At the LDA level, a (001) superlattice of perovskite SrTiO3 and BaZrO3 (1 and 1 cation planes in turn, stress-free, space group Pc, pseudocubic axes a ≤ b) (remark: the same calculation in r2SCAN+rVV10 missed its lab check; the cell is polar, so this may be a frozen ferroelectric's response; omits the quantum motion that keeps real SrTiO3 non-polar) shows a soft-mode frequency (E ∥ a) of 131 1/cm, a soft TO mode frequency for E ∥ b of 131 1/cm, a soft TO mode frequency for E ∥ c of 199 1/cm, a soft-mode fraction of the ionic dielectric constant along a of 0.11, a soft-mode fraction of the ionic dielectric constant along b of 0.11 and a proportion of the ionic dielectric response along c arising from the soft phonon of 0.56.

At the harmonic transition-state theory on rev-vdW-DF2 level, the reaction CH4* → CH3* + H* on Ni/Si-terminated NiSi(010) (axes b < a < c) (remark: this method missed its lab check on barriers) shows a log10 of the forward rate constant in s⁻¹ at 200 °C of -1.8, a log10 of the forward rate constant in s⁻¹ at 300 °C of 0.3, a log10 of the forward rate constant in s⁻¹ at 400 °C of 1.7, a 300 °C reverse rate constant per site at unit coverages, log10(k/s⁻¹) of -2.2 and a reactive sticking coefficient at 300 °C (log10) of -11.2.

According to CCSD(T)//ωB97X-D3(BJ), gaseous CoCl(NH2) (name: amidochlorocobalt) (remark: not checked against measurements) has an ionization energy without geometry relaxation of 9.43 eV, an EA_v of 1.70 eV, an adiabatic electron affinity of 1.74 eV and an anion vertical detachment energy of 1.91 eV.

At the HSE06 on r²SCAN geometries level, an O atom (bonded to 1 In, 1 Ga and 2 Zn; 3.53 Å from the defect) at interstitial H (charge +1; as a hydroxyl; nearest metals Zn at 2.5 Å, Zn at 2.6 Å, In at 2.8 Å, Zn at 2.8 Å and Zn at 2.9 Å) in amorphous phase of In-Ga-Zn-O with 1:1:2 cation stoichiometry (remark: such values missed their lab check; a learned potential made the glass; the sign means little, as η is near 1) shows an oxygen-17 quadrupolar coupling C_Q of -2.68 MHz.

At the scalar-relativistic CCSD(T) level, a single gas-phase pair of neutral O and F atoms (lowest-lying state found, measured from the free-atom dissociation limit) (remark: not checked against measurements) shows an E_int at R = 0.8 Å of 23.35 eV, an E_int at R = 0.9 Å of 10.19 eV, an E_int at R = 1 Å of 3.405 eV, an E_int at R = 1.1 Å of 0.028 eV and an E_int at R = 1.2 Å of -1.517 eV.

According to r²SCAN + Boltzmann transport with a constant mean free path, calcium germanide (Ca5Ge3) in No. 140 (relaxed using the r2SCAN functional) (remark: not checked against measurements; the structure isn't fully relaxed; its Fermi surface is small, so slight doping could change this greatly) has a relative resistivity change in a transverse magnetic field (orbital effect, averaged over three axes, B times mean free path of 100 T nm) of 2.5 %, a relative resistivity change in a transverse magnetic field (orbital effect, averaged over three axes, B times mean free path of 1000 T nm) of 120 %, an orbital magnetoresistance with field parallel to current (average of three axes, B times mean free path = 100 T nm) of 0.58 % and an orbital magnetoresistance with field parallel to current (average of three axes, B times mean free path = 1000 T nm) of 7.0 %.

At the ωB97M-V//ωB97X-D3(BJ) level, gas-phase elimination of atomic oxygen from MoOBr2⁺ yielding MoBr2⁺ (remark: not checked against measurements) shows an energy of dissociation at 0 K of 5.90 eV.

At the rev-vdW-DF2 level, the reaction Pt(CH3C(O)CHC(CH2)O)* → Pt* + CH3C(O)CHC(CH2)O* on Si-terminated PtSi(011) (axes b < a < c) (remark: this method puts whole depositions too far uphill) shows an energy of reaction with all species adsorbed separately of -0.19 eV.

At the scalar-relativistic PBE0 level, a single gas-phase pair of neutral Cl and Ca atoms (lowest state identified, atoms colliding head-on, vs. initial relative kinetic energy) (remark: not checked against measurements) shows a closest-approach distance at 1000 eV of 0.4582 Å and a closest-approach distance at 3000 eV of 0.2972 Å.

According to r²SCAN + Landauer transport, Co substituting for Cu at the (211) twin boundary in θ-CuAl2 (areal solute density 1.36 atoms/nm²) (remark: this method missed its lab check on pure metals' clean boundaries; may include another fault beside the boundary; may not be converged) has a change in specific resistance relative to the clean grain boundary of 0.041 fΩ m², a Sharvin-corrected specific resistance of 0.955 fΩ m², an average electron reflection coefficient of 47.6 % and a G/A (Landauer) of 0.4986 ×10¹⁵ S/m².

According to r2SCAN, an interstitial platinum atom in cubic Y2O3 has a r_min(Pt–O), charge state q = +4 of 2.07 Å, a r_min(Pt–O), charge state q = +3 of 2.09 Å, a r_min(Pt–O), charge state q = +2 of 2.08 Å, a r_min(Pt–O), charge state q = 0 of 1.97 Å, a r_min(Pt–Y), charge state q = -2 of 2.53 Å and a r_min(Pt–Y), charge state q = -3 of 2.49 Å.

At the harmonic transition-state theory on rev-vdW-DF2 level, the splitting of surface-bound BN into adsorbed boron and nitrogen atoms on Si-terminated tetragonal MoSi2(112) (remark: this method missed its lab check on barriers; the surface itself rearranges) shows a log10 of the forward rate constant in s⁻¹ at 200 °C of -1.1, a log10 of the forward rate constant in s⁻¹ at 300 °C of 1.4 and a log10 of the forward rate constant in s⁻¹ at 400 °C of 3.1.

At the HSE06 on r²SCAN geometries level, an H atom (neighbours In at 1.78 Å (which has 4 O), Zn at 1.88 Å (4 O); nearest O at 2.52 and 2.63 Å) at an O vacancy holding one H (charge -1; as H on metal; the missing O was bonded to 3 In and 1 Zn; nearest metals In at 2.0 Å, In at 2.1 Å, Zn at 2.3 Å, In at 2.5 Å and Zn at 3.3 Å) in amorphous phase of In-Ga-Zn-O with 2:1:1 cation stoichiometry (remark: such values missed their lab check, which had only other elements; a learned potential made the glass; it may ionize in a larger cell; metals trap two of the electrons, and in HSE06 such forms are almost never as stable as charge +1; includes a lasting rearrangement of the glass) shows a ²H C_Q of 0.055 MHz and an electric field gradient asymmetry parameter of 0.29.

At the HSE06 level, copper on the silicon site in low quartz (SiO2) (charge +1, spin 2, about C2 symmetry, nucleus: Si with 4 O at 1.60 to 1.65 Å, 3.08 Å from the atom with the most spin, mean of 2 alike) (remark: a lower, rearranged state exists; the isotropic part lacks core polarization) shows a smallest-magnitude principal value of the ²⁹Si hyperfine tensor of 3.31 MHz, a median-magnitude eigenvalue of A(²⁹Si) of 4.41 MHz and a ²⁹Si A-tensor eigenvalue of greatest magnitude of 4.81 MHz.

At the PBEsol level, w-AlN:(Si,C) with Si substituting 4.17% of cations and C substituting 4.17% of anions (no applied stress, one SQS realization with cell contents Al46Si2C2N46) (remark: the same calculation in r2SCAN+rVV10 missed its lab check) shows a thickness-mode electromechanical coupling coefficient kt² of 7.5 %.

At the HSE06 ΔSCF on r²SCAN+rVV10 geometries level, a surface Hf atom (bonded to 6 O, and to O of the adsorbate; 3.2 Å below the adsorbate-free surface's top heavy atom) beside intact adsorbed AlMe2(OiPr) on amorphous HfO2 with 6.7 OH per nm² (coverage 0.84 per nm²) (remark: its lab check passed, but had no case like this; one small patch, and a learned potential made the glass; less sure for a transition metal in a compound) shows a XPS chemical shift of Hf 4f7/2 from the substrate component of 0.35 eV.